First-principles data

crystal  case  method  remark  result
bare AlN(10-10)  ordered monolayer of the carboxylic acid C13H23F3O2 (R-COOH → RCOO* + H*, R = 12,12,12-trifluorododecyl, H* on a surface anion), 3.24 molecules per nm², 1 per cell  rev-vdW-DF2  this kind of calculation missed its lab check  monolayer thickness (from the uncoated surface's top atom to the molecules', not counting H) 12.9 Å
SiCl₂CH₂CHCH₂* → CH₂CHCH₂* + SiCl₂* on the Ni/Si-terminated NiSi(010) surface (b < a < c)  -  optB88-vdW//rev-vdW-DF2  not checked against measurements  reaction energy (each species adsorbed separately) 0.21 eV
interstitial Ga in amorphous Ni₅₅W₄₅  relaxed from the largest voids, mean over sites  PBEsol on r2SCAN geometries  not checked against measurements; a learned potential made the glass; other atoms move most in some hops  solution energy at the easiest hop's saddle (against bulk Ga) 1.88 eV
M-phase (P21/c) Hf₀.₅Zr₀.₅O₂ (001) film with 6 layers of metal ions and vacuum on both sides  Hf and Zr in alternate planes, 2×1 cell, bare, doped with 1 Ce for Hf per 53 Å² cell, dopants in the middle layers  r2SCAN on r2SCAN+rVV10 geometries  not checked against measurements; its sign can depend on which middle layer the dopants took  change on doping in the vacuum-level step (face with the higher vacuum level before doping minus face with the lower vacuum level before doping) 0.02 eV